Task: estimate the DFT (LDA) result for a neutral missing O atom (site 1 of 2) in CaBi2O6 (P4_2/mnm, No. 136) (pure-element reservoirs, 36-atom supercell) (remark: doubtful: it includes the strain energy of another functional's geometry).
Answer: E_form 1.29 eV

Task: estimate the DFT-HSE06 result for a neutral Ba interstitial in Ba2AgZn3Sn4 (P-4m2, No. 115) (pure-element reservoirs, 30-atom supercell) (remark: doubtful: it includes the strain energy of another functional's geometry).
Answer: E_form 3.54 eV

Task: estimate the SevenNet-0 (machine-learned potential) result for a neutral Se vacancy (site 1 of 6) in Hf5S2Se6Te2 (P3m1) (45-atom cell, from the pure elements) (remark: doubtful: it includes the strain energy of another functional's geometry).
Answer: E_form 2.89 eV

Q: What does r2SCAN+D4 give for neutral antisite Cu on the Si sublattice (site 3 of 3) in Ca2Cu4Si3P (P4mm, No. 99) (pure-element reservoirs, 40-atom supercell)?
A: The E_form is 1.03 eV.

Task: estimate the vdW-DF2 result for a neutral missing Ni atom in FeCoPdNi (P4mm, No. 99) (pure-element reservoirs, 32-atom supercell) (remark: doubtful: it includes the strain energy of another functional's geometry).
Answer: E_form 0.71 eV

Q: What does BEEF-vdW give for neutral O in an interstitial position in Cu3ZnTe4 (P-43m, No. 215) (pure-element reservoirs, 32-atom supercell) (remark: doubtful: it includes the strain energy of another functional's geometry)?
A: The E_form is -0.48 eV.

Task: estimate the DFT-HSE06 result for a neutral Ti vacancy (site 2 of 2) in Hf3Zr3Ti2N8 (Cm) (48-atom cell, from the pure elements) (remark: doubtful: it includes the strain energy of another functional's geometry).
Answer: E_form 2.19 eV

Task: estimate the r2SCAN+SOC result for a neutral Ta-on-Mo antisite in Ta2Mo (P-3m1) (36-atom cell, Ta-rich) (remark: doubtful: it includes the strain energy of another functional's geometry).
Answer: E_form -0.04 eV

Q: What does r2SCAN+SOC give for a neutral missing Sr atom (next to 12 Al, 3 Ca and 1 Sr) in ordered Sr0.75Ca0.25Al2 (Cm, No. 8) (pure-element reservoirs, 36-atom supercell) (remark: doubtful: it includes the strain energy of another functional's geometry)?
A: The E_form is 1.96 eV.

Q: What does DFT-PBEsol give for neutral H in an interstitial position in MgAg2Cu (I-4m2, No. 119) (pure-element reservoirs, 36-atom supercell)?
A: The E_form is 0.35 eV.

Q: What does DFT-HSE06 give for a neutral Al-on-Ca antisite in Ca2PdAl3 (R-3m) (24-atom cell, from the pure elements) (remark: doubtful: it includes the strain energy of another functional's geometry)?
A: The E_form is 1.25 eV.

Task: estimate the DFT-r2SCAN result for a neutral missing C atom in NpB2C (R-3m, No. 166) (pure-element reservoirs, 24-atom supercell) (remark: doubtful: it includes the strain energy of another functional's geometry).
Answer: E_form 1.50 eV

Task: estimate the PET-OMat-S+D3(BJ) (machine-learned potential) result for a neutral missing As atom (site 1 of 4) in ordered Ga0.6Al0.4P0.2As0.8 (P1, No. 1) (pure-element reservoirs, 30-atom supercell).
Answer: E_form 3.51 eV

Task: estimate the optB88-vdW result for neutral Li in an interstitial position in CaCoTeO6 (P312, No. 149) (pure-element reservoirs, 27-atom supercell) (remark: doubtful: it includes the strain energy of another functional's geometry).
Answer: E_form -3.88 eV

Task: estimate the DFT-HSE06 result for a neutral Sr vacancy in SrZnOTe (P63mc) (32-atom cell, from the pure elements) (remark: doubtful: it includes the strain energy of another functional's geometry).
Answer: E_form 7.72 eV

Task: estimate the DFT (LDA) result for neutral O in an interstitial position in ordered YIn0.5Al0.5N2 (Pm, No. 6) (pure-element reservoirs, 32-atom supercell) (remark: doubtful: it includes the strain energy of another functional's geometry).
Answer: E_form -2.57 eV